Ge (Fd-3m), ordered alloy with Ti on 1 of 16 Ge sites, neutral Ge15Ti cell of symmetry F-43m, in shear on (111) along [11-2], other stresses relaxed by r²SCAN (remark: not checked against measurements; earlier instabilities weren't tested) => ideal shear strength (first peak of the true stress) 4.84 GPa, engineering shear strain at the peak stress 24.5 %, change in the ideal shear strength from the pure host's -21.7 %